DFT results

When HfSSe (P-3m1) is calculated with PBE+D3(BJ) (remark: doubtful: differences from other cells or methods may come from unequal k-meshes, smearings or other settings), the Hill-averaged shear modulus GH is 26.81 GPa, the E_VRH is 64.87 GPa, the single-crystal elastic constant C11 is 126.5 GPa, the single-crystal elastic constant C12 is 22.36 GPa, the single-crystal elastic constant C13 is 9.32 GPa and the single-crystal elastic constant C33 is 44.93 GPa.

We ran MACE-MPA-0 (machine-learned potential) on Fe3MnPtNi (P3m1) and found that its Hill-averaged shear modulus GH is 56.27 GPa, its E_VRH is 151.3 GPa, its single-crystal elastic constant C11 is 276.3 GPa, its single-crystal elastic constant C12 is 101.7 GPa, its single-crystal elastic constant C13 is 98.44 GPa and its single-crystal elastic constant C33 is 308.2 GPa.